Calculated properties

crystal & space group & system & functional & result \\
\hline
MgAg2SnTe4 & Fmm2 & - & HSE & volumetric mass density 5.352 g cm⁻³; average nearest-neighbor distance ⟨d_NN⟩ 2.787 Å \\
tetragonal lead niobium oxide (Pb2NbO4) & I4/mmm, #139 & - & r²SCAN & volumetric mass density 8.963 g cm⁻³; average nearest-neighbor distance ⟨d_NN⟩ 2.143 Å; lattice parameter a 4.006 Å; mean Pb-site bond distance (CN = 9) 2.824 Å \\
tetragonal cesium sodium vanadium selenide (CsNa2VSe4) & I-42m, #121 & - & HSE & volumetric mass density 3.512 g cm⁻³; average nearest-neighbor distance ⟨d_NN⟩ 2.613 Å; lattice parameter a 7.500 Å; unit-cell edge length c 9.174 Å; mean Cs-site bond distance (CN = 8) 3.729 Å \\
cubic potassium barium phosphide (KBaP) & F-43m, #216 & (110)-plane biaxial strain: +1.2% & HSE & volumetric mass density 3.059 g cm⁻³; average nearest-neighbor distance ⟨d_NN⟩ 3.301 Å; minimum first-shell coordination distance d_min of Ba 3.298 Å; maximum first-shell bond length around barium 3.341 Å; strain perpendicular to the (110) plane -0.999 % \\